DFT results

| compound | space group | system | method | remark | Q with thermal equilibrium vacancies (Ti-rich limit) [eV] | Q with thermal equilibrium vacancies (Si-rich limit) [eV] |
|---|---|---|---|---|---|---|
| TiSi2 | Fddd | Bi migration by the vacancy mechanism, on Si's site, paired with a vacancy of Si, axes a < b < c, rich limits set by the pure elements or spontaneous vacancies, ignoring other compounds | optB86b-vdW on r2SCAN geometries | the same calculation in r2SCAN missed its lab check; diffusion in real samples may be far faster | 2.12 | 2.95 |